Simulation summary

Within Stillinger-Weber (force field), trigonal Cd6S3Se2Te (space group #156) is found to have a lowest optical phonon at the zone centre (negative if imaginary) of 35.13 cm⁻¹. trigonal ordered InTe0.25Se0.25S0.5 (space group #156) was studied in PBE+D3(BJ), where its lowest optical phonon at the zone centre (negative if imaginary) equals 17.51 cm⁻¹.